Simulation summary

At the optB86b-vdW level, 6-layer WSe2 in AbA BcB AbA CaC BcB CaC stacking (stacking listed bottom to top, anions in uppercase) (remark: not checked against measurements; sensitive to the choice of valence shells) shows a Δz between the facing atomic planes of layers 1 and 2 (bottom layer = 1) of 3.195 Å, a Δz between the facing atomic planes of layers 2 and 3 (bottom layer = 1) of 3.196 Å, a Δz between the facing atomic planes of layers 3 and 4 (bottom layer = 1) of 3.197 Å, a Δz between the facing atomic planes of layers 4 and 5 (bottom layer = 1) of 3.197 Å and a Δz between the facing atomic planes of layers 5 and 6 (bottom layer = 1) of 3.196 Å.

According to DFT (LDA), a 4-layer stack of GaSe in AbbA BccB CaaC BccB stacking (sites lettered from the bottom, anions in capitals) (remark: not checked against measurements) has a Δz between the facing atomic planes of layers 1 and 2 (bottom layer = 1) of 3.098 Å, a Δz between the facing atomic planes of layers 2 and 3 (bottom layer = 1) of 3.096 Å and a Δz between the facing atomic planes of layers 3 and 4 (bottom layer = 1) of 3.096 Å.

According to optB86b-vdW, WS2 (6 layers, AbA CaC AbA CaC AbA BcB) (stacking listed bottom to top, anions in uppercase) (remark: not checked against measurements) has a Δz between the facing atomic planes of layers 1 and 2 (bottom layer = 1) of 3.067 Å, a Δz between the facing atomic planes of layers 2 and 3 (bottom layer = 1) of 3.065 Å, a Δz between the facing atomic planes of layers 3 and 4 (bottom layer = 1) of 3.065 Å, a Δz between the facing atomic planes of layers 4 and 5 (bottom layer = 1) of 3.065 Å and a Δz between the facing atomic planes of layers 5 and 6 (bottom layer = 1) of 3.067 Å.

At the r2SCAN+rVV10 level, a 6-layer stack of BN in Ab Ca Bc Ca Ab Bc stacking (sites lettered from the bottom, anions in capitals) shows a Δz between the facing atomic planes of layers 1 and 2 (bottom layer = 1) of 3.277 Å, a Δz between the facing atomic planes of layers 2 and 3 (bottom layer = 1) of 3.260 Å, a Δz between the facing atomic planes of layers 3 and 4 (bottom layer = 1) of 3.258 Å, a Δz between the facing atomic planes of layers 4 and 5 (bottom layer = 1) of 3.263 Å and a Δz between the facing atomic planes of layers 5 and 6 (bottom layer = 1) of 3.277 Å.